Crystal & Space group & Theory & Remark & Highest Γ-point phonon frequency [cm-1] \\
\hline
LiHfRhPb & F-43m & rVV10 & without LO-TO splitting & 344 \\